| Compound | Space group | Case | Theory | Remark | Result |
|---|---|---|---|---|---|
| lanthanum hexaboride (111)/cobalt disilicide (110) interface, lattice match 3 | - | - | r2SCAN+rVV10 | - | work of separation (WoS) 2.22 J m-2; minimum distance across the interface d_min 2.04 Å; contact potential difference Φ(LaB6) − Φ(CoSi2) -1.17 eV |
| silver indium oxide (01-12) contacted by titanium ditelluride (0001) | - | - | r2SCAN+rVV10 with HSE06 band edges | this method failed a lab check: a barrier's change between two metals on one substrate | n-type barrier height 0.625 eV; p-type barrier height 0.992 eV |
| Li2PtAl | F-43m | (1 1 1) face | r2SCAN | - | specific surface energy 0.87 J m-2 |
| ruthenium(0001)/BaO-terminated barium zirconate (001) (cubic perovskite type) stack | - | - | r2SCAN+rVV10 with HSE06 band edges | - | n-type barrier height 2.50 eV |
| I4/mmm ZrH2(101) on P63/mcm Y5Si3(10-10) | - | - | r2SCAN+rVV10 | - | work of separation (WoS) 2.17 J m-2; minimum distance across the interface d_min 2.11 Å; contact potential difference Φ(ZrH2) − Φ(Y5Si3) -0.484 eV |
| nickel disilicide (111)/aluminum fluoride (10-11) interface | - | - | r2SCAN+rVV10 | - | minimum distance across the interface d_min 1.80 Å; interface dipole Δ -2.52 eV |
| cobalt(0001)/Ti-terminated lead titanate (100) (tetragonal perovskite type) stack | - | - | r2SCAN+rVV10 | this method failed a lab check: a work of adhesion's change between two substrates | interfacial cleavage energy 1.70 J m-2; effective work of adhesion min(W_sep, 2γ_metal) 1.70 J m-2; equilibrium wetting angle θeq 110 degrees |
| BaAgP(0001)/Sm2O2Te(101) interface, lattice match 2 | - | - | r2SCAN+rVV10 | - | work of separation (WoS) 0.983 J m-2; minimum distance across the interface d_min 2.52 Å; interface dipole Δ -0.809 eV |
| CaMgC2O6(10-11)/hexagonal copper aluminum oxide (11-20) interface | - | - | r2SCAN+rVV10 | - | work of separation (WoS) 0.859 J m-2; minimum distance across the interface d_min 1.92 Å; interface dipole Δ -0.780 eV |
| Sr3(AsO4)2 | R-3m | - | r2SCAN | - | mean atomic volume 13.9 Å3/atom |
| film of potassium hexachloroplatinate (100) on beryllium silicon nitride (010) | - | - | r2SCAN+rVV10 with HSE06 band edges | - | valence band offset ΔEv (positive if lower in BeSiN2) -0.618 eV; conduction band offset ΔEc (positive if lower in BeSiN2) -4.20 eV |
| film of beryllium diphosphide (110) on yttrium disilicate (110) | - | - | r2SCAN+rVV10 with HSE06 band edges | - | valence band offset ΔEv (positive if lower in Y2Si2O7) 2.58 eV; conduction band offset ΔEc (positive if lower in Y2Si2O7) -2.49 eV |